{"formula": "HF adsorbed on Si(111), with one H on each top Si atom", "case": "coverage 0.87 per nm², intact", "xc": "RPA@PBEsol//r²SCAN+rVV10", "remark": "not checked against measurements", "adsorption energy E_ads (negative = exothermic) [eV]": -0.04}
{"formula": "substitutional N_O defect at the (010) 180° domain wall of Pca2_1 HfO2", "case": "with the tetragonal pattern reversed and the polar layers in register, which is locally Pbca, charge -1, defect at (0.25, 0.75, 0.25) of the non-polar parent's cell, 3-fold O site, one defect per 53 Å² of wall, wall moving with oxygen staying in its cation tetrahedron", "xc": "LDA on r²SCAN+rVV10 geometries", "remark": "not checked against measurements", "total barrier to moving the same area of domain wall with no defect present [eV]": 1.975}
{"formula": "low-density a-InGaZnO4 model with ρ = 4.75 g·cm⁻³", "case": "O atom (bonded to 1 In, 1 Ga and 1 Zn; 3.96 Å from the defect) at an O vacancy (charge +2; the missing O was bonded to 1 In and 3 Zn; nearest metals In at 2.0 Å, Zn at 2.0 Å, Zn at 2.3 Å, Zn at 3.1 Å and Zn at 3.2 Å)", "xc": "DFT-r2SCAN", "remark": "not checked against measurements; a learned potential made the glass; without the cell's charged background, about 0.2 eV higher per unit of positive charge; with the core hole its sign may differ", "initial-state contribution to the O 1s binding energy shift from the average over O atoms in the defect-free film [eV]": 0.12, "O 1s binding energy shift in the initial-state approximation, relative to the same atom without the defect [eV]": -0.36}
{"formula": "adsorbed NHNH on Ru(10-15)", "xc": "r²SCAN+rVV10//rev-vdW-DF2", "remark": "the same calculation in rev-vdW-DF2 missed its lab check", "E_ads (negative if bound) [eV]": -3.49, "E_form using NH3 gas and H2 gas as references [eV]": 0.09}
{"formula": "ZrSiO4", "sg": "I41/amd", "case": "interstitial Na", "xc": "DD-RSH-CAM", "r_min(Na–O), charge state q = +1 [Å]": 1.99, "r_min(Na–O), charge state q = 0 [Å]": 2.01}
{"formula": "hydroxylated wurtzite ZnO(0001), with 5.6 bridging OH per nm², after replacing 0.9 OH per nm² by Cl", "case": "1.08 nm² cell", "xc": "r²SCAN+rVV10", "remark": "a rebuilt layer, which a real surface needn't reach; from a provisional projection; the polar slab has an unscreened field", "mean ICOHP per Cl–Zn bond, added Cl with 2 Zn neighbours [eV]": -1.20, "mean ICOBI per Cl–Zn bond, added Cl with 2 Zn neighbors": 0.20}
{"formula": "Pt/W(110) (single adatom)", "xc": "transition-state theory on PBEsol with r²SCAN+rVV10's prefactor", "remark": "the same calculation in r2SCAN+rVV10 missed its lab check on barriers", "per-path rate constant for hopping in the lowest-barrier direction at 25 °C [s⁻¹]": 12, "per-path rate constant for hopping in the lowest-barrier direction at 100 °C [s⁻¹]": 1700, "per-path rate constant for hopping in the lowest-barrier direction at 250 °C [s⁻¹]": 510000, "per-path rate constant for hopping in the lowest-barrier direction at 400 °C [s⁻¹]": 1.2e+07}
{"formula": "interstitial H in amorphous In-Ga oxide (In:Ga = 1:1)", "case": "mean over sites", "xc": "DD-PBE0 + transition-state theory with r²SCAN prefactors", "remark": "a learned potential made the glass; not checked against measurements; only 9 of 32 sites gave a value; in r2SCAN it would probably ionise first at some sites; a larger cell would probably lower r2SCAN's barrier at some sites", "log10(k/s⁻¹) for the lowest-barrier M–H → hydroxyl conversion at 100 °C, q = -1": -1.5, "log10(k/s⁻¹) for the lowest-barrier M–H → hydroxyl conversion at 250 °C, q = -1": 2.7, "log10(k/s⁻¹) for the lowest-barrier M–H → hydroxyl conversion at 400 °C, q = -1": 5.1}
{"formula": "amorphous mixed oxide of indium, gallium and zinc in the atomic proportions 4:2:3", "case": "O atom (bonded to 1 In and 2 Zn; 3.63 Å from the defect) at an O vacancy (charge +2; the missing O was bonded to 2 In, 1 Ga and 1 Zn; nearest metals Ga at 2.1 Å, In at 2.4 Å, In at 2.5 Å, Zn at 2.7 Å and In at 3.0 Å)", "xc": "DFT-r2SCAN", "remark": "such values missed their lab check; a learned potential made the glass", "nuclear quadrupole coupling constant C_Q of ¹⁷O [MHz]": 5.53, "η (EFG)": 0.17}
{"formula": "α-quartz silicon(IV) oxide", "case": "Na at an interstitial site neighboring S incorporated on the O sublattice (Na_i–S_O), charge -1, atom: Na with 7 O at 2.29 to 2.96 Å, 1 S at 2.54 Å and 2 Si at 2.94 to 2.96 Å, part of the defect", "xc": "r²SCAN ΔSCF", "remark": "such values missed their lab check, which had only other elements", "Na 1s BE shift referenced to the Na_i defect with charge +1 [eV]": -2.18, "initial-state term of ΔEB(Na 1s) (reference: interstitial Na, defect charge +1) [eV]": -1.92, "final-state relaxation contribution to the Na 1s BE shift (reference: Na interstitial at charge +1) [eV]": -0.26}
{"formula": "amorphous In-Ga-Zn oxide (In:Ga:Zn = 1:3:6)", "case": "In atom (bonded to 5 O at 2.03 to 2.47 Å), defect-free, quenched sample 1", "xc": "r²SCAN with semicore states", "remark": "such values missed their lab check, which had only other elements; a learned potential made the glass", "¹¹⁵In nuclear quadrupole coupling constant (C_Q) [MHz]": 294}
{"formula": "free pair of neutral manganese and tungsten atoms", "case": "lowest-energy state found, zero impact parameter, as a function of c.m. collision energy", "xc": "scalar-relativistic CCSD(T)", "remark": "not checked against measurements; lacks spin-orbit coupling, which matters here; less sure, as one determinant describes the pair poorly", "r_min at 3 eV [Å]": 1.583, "r_min at 10 eV [Å]": 1.416}
{"formula": "aqueous conversion of [MoO2(C2H2O3)(OH)(H2O)]⁻ (distorted octahedral, singlet, ligand bound by 1 alcohol O and 1 carboxyl O) to [MoO3(C2H3O3)(H2O)]⁻ (octahedral, singlet, ligand bound by 1 alcohol OH and 1 carboxyl O, protonated at coordinated alcohol O)", "case": "balanced by liquid water; ligand, in any protonation state: glycolate", "xc": "r²SCAN-D4/SMD//B3LYP-D4 with no outer waters", "remark": "not checked against measurements", "ΔG°(25 °C) [kJ mol⁻¹]": 26.9}
{"formula": "amorphous mixed oxide of indium, gallium and zinc in the atomic proportions 1:2:1", "case": "Zn atom (bonded to 4 O; 3.98 Å from the defect) at an O vacancy (charge 0; the missing O was bonded to 3 In; nearest metals In at 1.8 Å, In at 2.0 Å, In at 2.6 Å, Ga at 3.4 Å and Ga at 4.0 Å)", "xc": "DFT-r2SCAN", "remark": "such values missed their lab check; a learned potential made the glass; includes a lasting rearrangement of the glass", "zinc-67 quadrupolar coupling C_Q [MHz]": -24.4, "η (EFG)": 0.33}
{"formula": "Si3N4(0001) (β phase, NH2: 6.0 nm⁻², NH: 6.0 nm⁻²)", "case": "Cl atom (bonded to Si; Cl-Si 2.04 Å; one of 4 alike) of intact adsorbed Si2Cl6, coverage = 0.67/nm2", "xc": "r²SCAN ΔSCF on r²SCAN+rVV10 geometries", "remark": "not checked against measurements", "Cl 2p3/2 binding energy shift relative to Cl bonded to Si in gas-phase Si2Cl6 [eV]": -2.52, "Cl 2p3/2 CLS in the initial-state approximation, relative to Cl bonded to Si in isolated Si2Cl6 molecules [eV]": -1.69, "final-state contribution to the Cl 2p3/2 core-level shift relative to Cl bonded to Si in gas-phase Si2Cl6 [eV]": -0.83}
{"formula": "rutile TiO2 with 2 Al for Ti and 1 O vacancy in 16 formula units", "case": "lowest arrangement found, stress-free, space group Fmm2, the ideal rutile cell's axes a ≤ b", "xc": "r²SCAN+rVV10", "remark": "not checked against measurements; functionals disagree on whether it's polar; undoped rutile TiO2 comes out much too soft; includes local shifts around the defects", "mean Ti polar displacement along the a axis [Å]": 0.033, "mean Ti polar displacement along the b axis [Å]": 0.033, "c component of the average Ti polar displacement [Å]": 0.000}
{"formula": "Si52N56H16 model of Si-rich a-SiN:H with 13% hydrogen content", "case": "reaction Si-N + H2O → Si-OH + H-N of one molecule with one Si-N bond, lowest value found among bonds of this type", "xc": "rev-vdW-DF2 on r²SCAN+rVV10 geometries", "remark": "barely checked against measurements; the glass is a bond-switching model; probably about 0.2 eV too low, to judge by coupled cluster on molecules", "ETS (vs. free gas + empty glass) [eV]": -0.12}
{"formula": "amorphous mixed oxide of indium, gallium and zinc in the atomic proportions 2:3:1", "case": "O atom (bonded to 2 In, 1 Ga and 1 Zn; 3.00 Å from the defect) at an O vacancy holding two H (charge 0; as two H on metals; the missing O was bonded to 1 In and 2 Ga; nearest metals Ga at 1.8 Å, In at 2.1 Å, Ga at 2.5 Å, Zn at 3.3 Å and Ga at 3.4 Å)", "xc": "DFT-r2SCAN", "remark": "not checked against measurements; a learned potential made the glass; with the core hole its sign may differ", "initial-state contribution to the O 1s binding energy shift from the average over O atoms in the defect-free film [eV]": 0.44, "O 1s binding energy shift in the initial-state approximation, relative to the same atom without the defect [eV]": -0.10}
{"formula": "monoclinic hafnium(IV) oxide", "case": "vacancy on the O sublattice neighboring In incorporated on the Hf sublattice (V_O–In_Hf), O site, CN = 3 (Hf), d_avg = 2.08 Å, M = 1 μB (q = +2), 0 μB (q = +1)", "xc": "HSE06 + one-dimensional multiphonon theory", "remark": "the host also self-traps holes; from an extrapolated curve; such values missed their lab check badly, and real capture can be far faster", "σp(T = 300 K) for direct multiphonon capture of a hole at a defect of charge +1 [cm²]": 6.6e-20, "σp(T = 150 K) for direct multiphonon capture of a hole at a defect of charge +1 [cm²]": 1.8e-22, "σp(T = 450 K) for direct multiphonon capture of a hole at a defect of charge +1 [cm²]": 9.7e-19, "Cp (300 K, direct multiphonon capture, defect charge q = +1 before capture) [cm³/s]": 4.4e-13, "activation energy of the hole capture cross section near 300 K for charge state +1 [eV]": 0.19}
{"formula": "short-circuited Pt(001)/PbTiO3(001)/Pt(001) capacitor with a tetragonal P4mm film", "case": "17 cation planes thick, ending in PbO, fcc Pt strained to fit the film, single domain, with Ba in place of all the outermost cations at its top interface, at the top electrode", "xc": "r²SCAN+rVV10", "remark": "this method missed its lab check; carriers spilled into the film in r2SCAN+rVV10, so barriers and fields reflect a pinned band edge, not the interface; an interface reacted; includes any change in the interface's bonding", "ferroelectric modulation of the electron barrier height (polarisation away from minus towards the electrode) [eV]": 1.63, "change in electron Schottky barrier height on polarization reversal, scaled to a thick film (P away from minus toward the electrode) [eV]": 1.95, "effective charge-screening length l_eff [Å]": 0.094}
{"formula": "amorphous Al2O3 with 7.2 OH per nm²", "case": "S atom (in a molecule with no bond to the surface; bonded to H and C) of intact adsorbed PhSH, coverage 0.90 per nm²", "xc": "r²SCAN on r²SCAN+rVV10 geometries", "remark": "one small patch, and a learned potential made the glass; the surface is metastable, as it has a lower form", "ground-state q_Bader(S) [e]": 0.04, "final-state partial charge on S from Bader analysis, including the charge of the core hole [e]": -0.07, "extra electrons in the adsorbate's Bader volumes with the core hole relative to the ground state (overestimate of charge transfer)": 0.11}
{"formula": "gas-phase reaction CH2CHNCH2 → CH2NH + C2H2", "xc": "optB88-vdW//PBE0-D3(BJ)", "remark": "not checked against measurements", "ΔrH(298 K) [kJ mol⁻¹]": 167.8}
{"formula": "dissociation of SiBr3Cl* into SiBr2Cl* and Br* on the Si-terminated TiSi(210) surface (lattice parameters b < c < a)", "xc": "harmonic transition-state theory on RPBE//rev-vdW-DF2", "remark": "the saddle is mainly another motion than the bond's breaking", "log10 of the backward rate constant in site⁻¹ s⁻¹ at 300 °C and unit coverages": -3.6, "log10 of the reaction probability per incident gas molecule at 300 °C": -8.9}
{"formula": "thermal atomic layer deposition of rhodium on Rh(111) with Rh(acac)(CO)2 followed by HI and then H2", "case": "doses: 10 Pa for 2 s then 100 Pa for 10 s then 100 Pa for 10 s, with 5 s purges, acac: acetylacetonate", "xc": "a mean-field microkinetic model on optB88-vdW//rev-vdW-DF2 (worse than guessing on published processes)", "remark": "this model missed its lab check; the model has no sink for the precursor's carbon, so any that stays limits growth; saturation is unsure, as dense layers rebuild the surface; no growth of Rh, with solid C favoured; that may be false, as this functional puts deposition too far uphill", "net Rh loading per cycle at T = 100 °C [atoms/nm²]": 0.088}
{"formula": "aqueous cleavage of the Si-Si bond of Si(OH)3-SiH2CH3 (a cluster model of carbon-doped silicon) by OH⁻", "case": "explicit solvation by 3 further H2O, 1 mol dm⁻³ etchant, by an associative mechanism", "xc": "PBE0-D3(BJ)/SMD//B3LYP-D4", "remark": "this method missed its lab check; the change with temperature is unreliable; B3LYP-D4 and ωB97M-V disagree, so the saddle may be misplaced", "lg(k/s⁻¹) per bond from Eyring theory at 80 °C and c(etchant) = 1 mol/L": 4.4}
{"formula": "the reaction Ir(CH3C(O)CC(CH3)O)(acac)* → Ir(acac)* + CH3C(O)CC(CH3)O* on Ir(211)", "case": "acac: acetylacetonate", "xc": "rev-vdW-DF2", "remark": "this method missed its lab check", "forward barrier Ea,fwd, referenced to the adsorbed reactant [eV]": 0.82}
{"formula": "clean Cu(111) surface", "case": "reaction [C2H5O]* + Hf(NEtMe)4 → NEtMe* + [C2H5O]Hf(NEtMe)3 (Hf(NEtMe)4 = tetrakis(ethylmethylamido)hafnium) at a full inhibitor layer of ethanol (bound by EtOH → C2H5O* + ½ H2; 4.7 per nm²), cell footprint 1.48 nm², gas pressure set to 10 Pa", "xc": "transition-state theory on r²SCAN+rVV10", "remark": "not checked against measurements; from a constrained structure, not a true saddle; with estimated vibrations", "Arrhenius Ea of the reaction from the adsorbed state at 250 °C [eV]": 1.20, "log10 of the pre-exponential factor for the reaction from the adsorbed state in s⁻¹ at 250 °C": 12.4, "decadic logarithm of the rate coefficient in s⁻¹ for reaction out of the adsorbed state at 250 °C": 0.8, "log10 of the reactive uptake coefficient at 250 °C": -13.7}
{"formula": "MgCp2 adsorbed on Si0.5Ge0.5(100)-(2×1), with one H on each dimer atom", "case": "non-dissociative adsorption, θ = 0.82 nm⁻²", "xc": "ωB97M-V//r²SCAN+rVV10", "remark": "not checked against measurements; one random arrangement of the alloy", "adsorption energy E_ads (negative = exothermic) [eV]": -0.62}
{"formula": "zinc-blende indium monophosphide", "sg": "F-43m, #216", "case": "vacancy on the In sublattice (V_In), charge -1, spin 1, about C2v symmetry, nucleus: P with 4 In at 2.56 to 2.57 Å, 4.09 Å from the atom with the most spin, mean of 4 alike", "xc": "r²SCAN on HSE06 geometries", "remark": "a lower, rearranged state exists; the ground state is unsure", "spin density integrated over the atom's Voronoi cell [electrons]": 0.044}
{"formula": "IrAl", "sg": "Pm-3m, #221", "case": "substrate-free layer, 1.48 nm thick, parallel to the (110) plane, number of atomic layers N = 7", "xc": "DFT-r2SCAN", "optimized spacing between layers 1 and 2, counted from the top surface [Å]": 2.141, "optimized spacing between layers 2 and 3, counted from the top surface [Å]": 2.109, "optimized spacing between layers 3 and 4, counted from the top surface [Å]": 2.112}
{"formula": "the reaction Al(CH3CH(CH2)CH3)3* + TiCl4* → Al(CH3CH(CH2)CH3)3Cl* + TiCl3* on Al-terminated Al3Ti(110)", "xc": "rev-vdW-DF2", "remark": "this method puts whole depositions too far uphill", "ΔrE for separately adsorbed species [eV]": 0.32}
{"formula": "layered hexagonal AlN doped with 16.7 cat% Lu, held flat", "case": "film constrained in plane to the (0001) net of the wurtzite phase, equibiaxial strain -3%, alloy modeled by one Al40Lu8N48 SQS", "xc": "DFT (LDA)", "remark": "not checked against measurements", "a [Å]": 3.093, "unit-cell edge c [Å]": 4.725}